DFT results

Mn3S2Se (I-4m2), FM state | GGA-PBEsol | ΔEf -0.29 eV per atom